Relaxed structures from a DFT study of Ni on Ga's site at the Ga core of the 90° Shockley partial in GaP (F-43m)

They can include metastable forms and reference structures, such as a clean host or a free molecule. Learned potentials proposed many of the starting structures, and made any amorphous part.

The defect in the dipole's cell (Ga287NiP288, net moment 3 μB), relaxed in r2SCAN:
576
Lattice="18.8726 -18.9398 0.0166 21.1277 18.9398 -0.0294 0 0 15.4207" pbc="T T T"
Ga 21.85 -15.377 0.013
P 15.073 -13.009 0.011
P 21.75 -13.014 0.008
Ga 17.307 -12.218 0.011
P 10.559 -9.853 0.021
P 17.277 -9.852 0.008
Ga 19.509 -9.068 0.006
P 19.546 -6.704 0.006
P 26.16 -6.72 0.002
Ga 28.377 -5.969 0.021
Ga 8.267 -5.868 0.016
Ga 15.102 -5.893 0.001
Ga 21.775 -5.914 0.003
P 28.439 -3.599 0.016
P 34.83 -3.65 -0.008
P 8.179 -3.506 0.013
P 21.899 -3.549 0
Ga 3.654 -2.753 0.013
Ga 17.499 -2.751 0
P 17.836 -0.403 0.001
Ga 1.048 0.399 0.016
P 34.079 2.717 0.003
P 20.335 2.762 -0.004
Ga 15.978 3.614 0.006
Ga 22.575 3.564 -0.007
Ga 36.307 3.567 -0.012
P 22.683 5.924 -0.002
P 29.432 5.868 0.034
P 16.073 5.953 0.007
Ga 11.688 6.68 -0.003
Ga 18.276 6.722 -0.001
Ga 24.923 6.707 0.002
Ga 31.677 6.694 0
P 11.673 9.028 -0.004
P 18.295 9.074 0.002
P 24.957 9.074 -0.001
Ga 13.876 9.803 0.028
Ga 20.504 9.868 -0.005
Ga 27.193 9.87 0.01
P 20.463 12.229 -0.01
P 27.167 12.24 -0.006
Ga 16.046 12.94 -0.006
Ga 22.678 13.022 -0.012
P 22.564 15.382 -0.022
Ga 18.121 16.149 -0.021
P 3.295 -0.399 0.068
Ga 7.595 0.393 0.053
P 13.773 2.933 0.058
Ga 29.415 3.478 0.088
P 13.85 12.152 0.069
Ga 30.658 -2.896 0.224
Ga 13.395 0.616 0.243
P 31.26 -0.602 0.749
Ga 11.172 0.612 1.304
P 33.326 -0.6 1.642
P 11.774 -3.42 1.791
P 10.642 2.88 1.825
P 16.323 -16.168 1.935
Ga 18.543 -15.368 1.939
P 18.429 -13.01 1.936
P 25.043 -12.982 1.914
Ga 13.914 -12.247 1.94
Ga 20.648 -12.223 1.934
P 13.91 -9.861 1.934
P 20.614 -9.862 1.931
P 27.22 -9.864 1.915
Ga 29.443 -9.151 1.928
Ga 16.156 -9.064 1.938
Ga 22.829 -9.07 1.931
P 29.432 -6.813 1.936
P 16.197 -6.691 1.94
P 22.858 -6.712 1.929
P 9.451 -6.624 1.939
Ga 18.445 -5.911 1.935
Ga 25.075 -5.94 1.927
Ga 11.711 -5.807 1.875
P 25.168 -3.576 1.922
P 4.822 -3.527 1.948
P 18.573 -3.546 1.938
Ga 33.749 -2.924 1.933
Ga 27.382 -2.826 1.937
Ga 14.124 -2.687 1.904
Ga 20.821 -2.747 1.925
P 27.708 -0.464 1.867
P 21.147 -0.393 1.906
Ga 23.41 0.407 1.857
Ga 37.75 0.412 1.893
P 4.077 2.764 1.922
P 17.037 2.764 1.922
P 23.697 2.761 1.91
Ga 32.838 3.438 1.932
Ga 25.977 3.525 1.918
Ga 6.248 3.61 1.892
Ni 12.73 3.646 1.915
Ga 19.251 3.558 1.926
P 32.793 5.842 1.92
P 12.762 5.871 1.919
P 19.36 5.918 1.926
P 26.055 5.899 1.924
Ga 8.371 6.736 1.874
Ga 14.949 6.688 1.931
Ga 21.578 6.717 1.926
P 14.975 9.039 1.949
P 21.613 9.08 1.924
P 28.335 9.07 1.938
Ga 17.179 9.832 1.931
Ga 23.838 9.875 1.925
P 17.144 12.19 1.931
P 23.81 12.241 1.919
Ga 19.341 12.998 1.919
Ga 26.04 13.048 1.924
P 19.229 15.359 1.906
Ga 21.422 16.168 1.904
P 21.101 18.53 1.906
Ga 9.44 -9.02 1.952
Ga 31.627 -6.062 2.039
Ga 7.056 -2.681 1.979
P 14.637 -0.372 1.98
Ga 4.447 0.407 1.98
Ga 16.835 0.403 1.951
Ga 28.31 6.679 1.965
P 6.733 -0.328 2.102
P 30.49 2.656 2.067
P 31.586 -3.721 2.172
Ga 29.859 0.366 2.377
P 11.314 -0.337 3.523
Ga 26.602 0.384 3.746
Ga 34.297 0.388 3.715
P 13.702 2.789 3.75
Ga 26.118 -9.116 3.847
P 12.815 -6.626 3.834
Ga 24.119 -2.767 3.846
Ga 10.752 -2.632 3.767
P 24.395 -0.408 3.82
P 36.592 -0.414 3.76
Ga 1.069 0.404 3.84
P 34.05 2.739 3.837
P 20.347 2.762 3.848
P 7.304 2.886 3.83
Ga 15.923 3.544 3.833
Ga 22.587 3.559 3.842
Ga 36.3 3.555 3.825
Ga 9.507 3.665 3.756
P 22.695 5.925 3.847
P 9.471 5.999 3.796
Ga 11.689 6.713 3.822
Ga 24.936 6.716 3.849
P 11.671 9.057 3.848
P 24.976 9.091 3.848
P 20.454 12.216 3.847
P 27.219 12.294 3.847
Ga 22.668 13.011 3.843
P 22.549 15.371 3.833
Ga 18.121 16.169 3.825
P 19.651 -16.174 3.865
Ga 21.859 -15.377 3.868
P 15.068 -13.021 3.862
P 21.747 -13.02 3.862
Ga 17.304 -12.226 3.862
Ga 23.952 -12.231 3.855
P 10.559 -9.861 3.873
P 17.279 -9.861 3.86
P 23.91 -9.878 3.856
Ga 19.51 -9.074 3.859
Ga 12.794 -9.02 3.854
P 26.118 -6.775 3.854
P 19.549 -6.711 3.857
Ga 28.339 -6.096 3.862
Ga 15.082 -5.866 3.865
Ga 21.774 -5.916 3.855
Ga 8.337 -5.767 3.873
P 28.33 -3.773 3.851
P 21.895 -3.555 3.85
P 34.837 -3.623 3.876
P 15.181 -3.496 3.873
P 8.355 -3.354 3.875
Ga 3.632 -2.763 3.865
Ga 17.473 -2.735 3.863
P 3.296 -0.404 3.863
P 17.83 -0.388 3.912
Ga 13.523 0.411 3.882
Ga 20.084 0.405 3.864
P 27.075 2.716 3.871
P 16.04 5.903 3.855
P 29.427 5.862 3.919
Ga 18.251 6.691 3.851
Ga 31.679 6.682 3.856
P 18.282 9.05 3.854
Ga 13.884 9.795 3.882
Ga 20.492 9.854 3.851
Ga 27.217 9.905 3.858
P 13.867 12.133 3.924
Ga 16.046 12.957 3.864
Ga 29.4 3.472 3.985
Ga 30.445 -2.925 4.102
Ga 7.73 0.577 4.101
P 29.878 -0.616 4.645
Ga 9.947 0.58 5.173
P 27.803 -0.607 5.513
P 33.419 -0.466 5.691
Ga 37.727 0.402 5.7
P 10.523 2.826 5.679
Ga 12.728 3.571 5.728
Ga 8.376 6.732 5.738
P 21.114 18.541 5.734
P 16.302 -16.175 5.785
Ga 18.53 -15.379 5.79
P 18.42 -13.017 5.792
P 25.044 -12.983 5.794
Ga 13.948 -12.21 5.79
Ga 20.642 -12.231 5.79
P 20.607 -9.869 5.789
P 27.222 -9.864 5.775
P 13.926 -9.837 5.779
Ga 16.169 -9.055 5.786
Ga 22.822 -9.079 5.782
Ga 29.441 -9.135 5.795
Ga 9.44 -9.025 5.8
P 29.433 -6.793 5.807
P 16.208 -6.69 5.78
P 22.846 -6.723 5.784
P 9.45 -6.63 5.798
Ga 25.063 -5.965 5.782
Ga 18.453 -5.911 5.784
Ga 11.707 -5.81 5.779
P 4.799 -3.553 5.785
P 18.583 -3.551 5.78
P 25.135 -3.61 5.782
P 11.758 -3.418 5.776
Ga 27.344 -2.917 5.761
Ga 20.829 -2.752 5.78
Ga 33.73 -2.833 5.789
Ga 7.018 -2.696 5.784
Ga 14.08 -2.668 5.819
P 21.157 -0.399 5.785
Ga 4.291 0.399 5.821
Ga 16.679 0.408 5.83
Ga 23.386 0.417 5.766
P 4.075 2.768 5.78
P 17.009 2.759 5.771
P 23.68 2.769 5.778
Ga 19.24 3.547 5.769
Ga 32.92 3.546 5.804
Ga 6.259 3.609 5.782
Ga 25.945 3.552 5.774
P 12.753 5.926 5.757
P 19.353 5.911 5.777
P 26.044 5.918 5.784
P 32.843 5.913 5.781
Ga 14.961 6.688 5.785
Ga 21.576 6.706 5.774
Ga 28.296 6.703 5.82
P 14.978 9.038 5.807
P 21.609 9.07 5.776
P 28.33 9.085 5.793
Ga 17.183 9.826 5.782
Ga 23.835 9.862 5.775
P 17.153 12.18 5.781
P 23.802 12.226 5.769
Ga 19.344 13.006 5.772
Ga 26.028 13.029 5.769
P 19.23 15.371 5.757
Ga 21.426 16.177 5.759
Ga 31.636 -6.05 5.864
P 31.604 -3.707 5.949
P 6.479 -0.382 5.859
P 14.383 -0.314 5.939
P 30.685 2.704 5.927
Ga 31.283 0.408 6.23
P 9.794 -0.372 7.378
Ga 10.402 -2.664 7.618
P 24.547 -0.407 7.632
Ga 26.852 0.387 7.583
Ga 34.533 0.374 7.571
Ga 9.498 3.627 7.624
P 19.645 -16.174 7.719
Ga 21.853 -15.377 7.72
P 15.073 -13.009 7.721
P 21.751 -13.014 7.718
Ga 17.307 -12.217 7.722
Ga 23.949 -12.192 7.709
P 10.559 -9.853 7.731
P 17.277 -9.851 7.719
P 23.924 -9.841 7.71
Ga 19.51 -9.068 7.717
Ga 26.14 -9.075 7.702
Ga 12.802 -9.044 7.71
P 12.842 -6.666 7.688
P 19.546 -6.704 7.717
P 26.16 -6.72 7.712
Ga 28.378 -5.971 7.728
Ga 8.264 -5.872 7.726
Ga 15.101 -5.893 7.71
Ga 21.775 -5.914 7.713
P 28.44 -3.601 7.725
P 34.831 -3.647 7.702
P 8.175 -3.513 7.724
P 15.227 -3.531 7.704
P 21.899 -3.548 7.711
Ga 3.654 -2.752 7.724
Ga 17.498 -2.751 7.709
Ga 24.129 -2.755 7.704
P 17.833 -0.402 7.708
P 36.737 -0.42 7.659
Ga 1.048 0.4 7.726
Ga 20.064 0.406 7.693
P 27.111 2.735 7.676
P 34.08 2.717 7.714
P 7.338 2.775 7.694
P 20.33 2.762 7.702
P 13.812 2.887 7.696
Ga 16.003 3.607 7.706
Ga 22.572 3.564 7.701
Ga 36.307 3.567 7.699
P 16.074 5.949 7.714
P 22.682 5.924 7.707
P 29.431 5.868 7.744
P 9.465 5.968 7.66
Ga 11.677 6.706 7.683
Ga 18.278 6.721 7.708
Ga 24.922 6.706 7.712
Ga 31.677 6.694 7.711
P 11.67 9.045 7.698
P 18.296 9.074 7.713
P 24.955 9.072 7.709
Ga 13.878 9.808 7.735
Ga 20.504 9.868 7.704
Ga 27.191 9.868 7.72
P 20.463 12.229 7.701
P 27.164 12.237 7.704
Ga 16.047 12.943 7.704
Ga 22.678 13.022 7.698
P 22.564 15.382 7.688
Ga 18.122 16.15 7.689
P 3.295 -0.398 7.778
Ga 7.591 0.392 7.762
Ga 29.415 3.478 7.799
P 13.851 12.156 7.778
Ga 30.659 -2.896 7.934
Ga 13.388 0.591 7.941
P 31.261 -0.601 8.459
Ga 11.165 0.584 9.007
P 33.326 -0.6 9.351
P 11.773 -3.424 9.5
P 10.556 2.83 9.536
P 16.325 -16.167 9.645
Ga 18.546 -15.368 9.649
P 18.43 -13.01 9.646
P 25.044 -12.982 9.624
Ga 20.649 -12.224 9.645
P 13.91 -9.86 9.644
P 20.615 -9.863 9.642
P 27.22 -9.863 9.626
Ga 16.156 -9.062 9.648
Ga 22.83 -9.071 9.641
Ga 29.441 -9.146 9.638
P 29.432 -6.81 9.646
P 22.859 -6.712 9.639
P 9.451 -6.626 9.649
Ga 18.444 -5.91 9.645
Ga 25.076 -5.94 9.637
Ga 11.711 -5.809 9.585
P 25.169 -3.577 9.632
P 18.572 -3.544 9.649
Ga 33.749 -2.923 9.643
Ga 27.383 -2.828 9.647
Ga 14.125 -2.692 9.614
Ga 20.82 -2.746 9.635
P 27.708 -0.465 9.577
P 21.145 -0.392 9.616
Ga 23.409 0.407 9.567
Ga 37.751 0.413 9.604
P 4.074 2.764 9.632
P 17.041 2.761 9.635
P 23.694 2.761 9.62
Ga 32.838 3.438 9.642
Ga 25.975 3.525 9.629
Ga 6.245 3.61 9.6
Ga 19.254 3.558 9.636
Ga 12.717 3.671 9.608
P 32.793 5.843 9.63
P 19.361 5.918 9.636
P 26.054 5.899 9.634
P 12.765 5.997 9.633
Ga 8.371 6.738 9.584
Ga 14.981 6.715 9.642
Ga 21.579 6.717 9.636
P 21.613 9.081 9.635
P 28.335 9.069 9.648
Ga 17.187 9.843 9.642
Ga 23.839 9.875 9.635
P 17.148 12.198 9.641
P 23.81 12.241 9.629
Ga 19.345 13.002 9.63
Ga 26.04 13.048 9.634
P 19.231 15.362 9.617
Ga 21.424 16.17 9.614
P 21.103 18.532 9.616
Ga 13.915 -12.247 9.65
Ga 9.44 -9.022 9.663
P 16.196 -6.689 9.651
Ga 31.627 -6.06 9.749
P 4.823 -3.527 9.659
Ga 7.057 -2.682 9.69
P 14.638 -0.378 9.687
Ga 4.447 0.407 9.69
Ga 16.836 0.398 9.661
Ga 28.31 6.678 9.675
P 14.985 9.058 9.659
P 6.732 -0.327 9.812
P 30.49 2.656 9.777
P 31.586 -3.72 9.883
Ga 29.859 0.365 10.087
P 11.32 -0.347 11.235
Ga 34.297 0.389 11.427
P 12.814 -6.626 11.545
Ga 10.757 -2.638 11.48
P 24.394 -0.408 11.53
P 36.592 -0.413 11.47
Ga 26.601 0.384 11.456
P 34.05 2.739 11.548
P 13.744 2.767 11.529
P 7.286 2.888 11.549
Ga 36.301 3.556 11.536
Ga 9.483 3.657 11.48
P 9.47 5.995 11.506
P 22.55 15.372 11.544
Ga 18.121 16.17 11.536
P 19.653 -16.173 11.577
Ga 21.861 -15.377 11.581
P 15.069 -13.02 11.573
P 21.748 -13.02 11.573
Ga 17.304 -12.226 11.572
Ga 23.952 -12.231 11.566
P 10.559 -9.861 11.584
P 17.279 -9.86 11.571
P 23.911 -9.878 11.567
Ga 19.51 -9.074 11.569
Ga 26.119 -9.116 11.559
Ga 12.794 -9.019 11.565
P 26.119 -6.775 11.566
P 19.549 -6.711 11.567
Ga 28.34 -6.097 11.575
Ga 15.081 -5.865 11.578
Ga 21.774 -5.916 11.565
Ga 8.338 -5.766 11.583
P 28.331 -3.774 11.563
P 21.894 -3.555 11.56
P 34.838 -3.621 11.587
P 15.18 -3.494 11.587
P 8.358 -3.354 11.585
Ga 3.633 -2.762 11.576
Ga 24.119 -2.767 11.556
Ga 17.473 -2.734 11.575
P 3.298 -0.403 11.575
P 17.831 -0.387 11.624
Ga 1.071 0.405 11.552
Ga 13.53 0.391 11.599
Ga 20.085 0.405 11.575
P 27.074 2.715 11.581
P 20.344 2.763 11.563
Ga 15.95 3.545 11.559
Ga 22.586 3.559 11.554
P 16.046 5.906 11.568
P 22.695 5.926 11.558
P 29.426 5.861 11.629
Ga 11.675 6.741 11.56
Ga 18.256 6.694 11.563
Ga 24.935 6.716 11.56
Ga 31.679 6.682 11.566
P 11.667 9.076 11.567
P 18.285 9.052 11.565
P 24.976 9.091 11.559
Ga 13.886 9.8 11.595
Ga 20.494 9.855 11.562
Ga 27.217 9.905 11.568
P 13.868 12.137 11.635
P 20.456 12.217 11.557
P 27.219 12.294 11.557
Ga 16.047 12.96 11.575
Ga 22.669 13.012 11.554
Ga 29.4 3.472 11.695
Ga 30.445 -2.925 11.813
Ga 7.73 0.58 11.81
P 29.878 -0.616 12.356
Ga 9.949 0.58 12.875
P 27.803 -0.607 13.223
P 33.418 -0.466 13.401
Ga 37.726 0.402 13.411
P 10.528 2.824 13.392
P 21.114 18.542 13.444
P 16.302 -16.175 13.495
Ga 18.53 -15.379 13.501
P 18.42 -13.017 13.502
P 25.043 -12.982 13.507
Ga 13.948 -12.209 13.501
Ga 20.642 -12.231 13.501
P 20.607 -9.869 13.499
P 27.223 -9.865 13.488
P 13.926 -9.836 13.489
Ga 16.169 -9.055 13.496
Ga 22.822 -9.079 13.492
Ga 29.44 -9.134 13.518
Ga 9.44 -9.024 13.511
P 29.432 -6.793 13.524
P 16.208 -6.69 13.491
P 22.846 -6.722 13.494
P 9.45 -6.629 13.509
Ga 25.063 -5.965 13.493
Ga 18.453 -5.911 13.494
Ga 11.708 -5.809 13.492
P 4.801 -3.552 13.496
P 18.583 -3.55 13.49
P 25.135 -3.61 13.492
P 11.761 -3.418 13.491
Ga 27.344 -2.917 13.472
Ga 20.829 -2.752 13.49
Ga 33.73 -2.833 13.5
Ga 7.02 -2.694 13.494
Ga 14.082 -2.665 13.538
P 21.157 -0.399 13.496
Ga 4.293 0.399 13.533
Ga 16.684 0.409 13.545
Ga 23.386 0.418 13.476
P 4.074 2.768 13.498
P 17.011 2.761 13.498
P 23.681 2.769 13.488
Ga 19.241 3.548 13.489
Ga 32.92 3.546 13.515
Ga 6.257 3.611 13.502
Ga 12.732 3.573 13.478
Ga 25.945 3.553 13.484
P 12.753 5.929 13.474
P 19.355 5.912 13.49
P 26.044 5.918 13.495
P 32.843 5.913 13.492
Ga 8.376 6.729 13.45
Ga 14.962 6.69 13.499
Ga 21.577 6.707 13.486
Ga 28.297 6.703 13.53
P 14.979 9.04 13.518
P 21.61 9.071 13.488
P 28.33 9.085 13.503
Ga 17.184 9.827 13.493
Ga 23.836 9.863 13.486
P 17.153 12.18 13.492
P 23.803 12.227 13.48
Ga 19.344 13.007 13.482
Ga 26.029 13.03 13.479
P 19.23 15.371 13.468
Ga 21.426 16.177 13.47
Ga 31.636 -6.05 13.576
P 6.482 -0.38 13.57
P 30.685 2.704 13.637
P 31.604 -3.707 13.66
P 14.389 -0.309 13.658
Ga 31.282 0.408 13.941
P 9.802 -0.356 15.091
Ga 10.408 -2.653 15.333
P 24.548 -0.407 15.342
Ga 26.852 0.388 15.293
Ga 34.532 0.374 15.282
Ga 9.515 3.626 15.342
P 19.643 -16.175 15.431
Ga 23.948 -12.191 15.422
P 23.922 -9.841 15.421
Ga 26.139 -9.076 15.414
Ga 12.803 -9.043 15.421
P 12.842 -6.666 15.399
P 15.229 -3.532 15.418
Ga 24.129 -2.755 15.414
P 36.736 -0.421 15.37
Ga 20.066 0.406 15.405
P 27.111 2.735 15.386
P 7.349 2.775 15.413
P 9.467 5.966 15.372
